Calculated properties

* GeSe (amorphous), one He atom, saddle point at a single cell's diffusion bottleneck, whose center is 2.5 Å from the closest atom of the guest-free glass, closest contact d(He–Se) = 2.78 Å: r2SCAN+rVV10 (remark: a learned potential made the glass) Bader charge of He -0.04 e, largest displacement of an atom of the glass 0.31 Å, strain energy of the glass 0.08 eV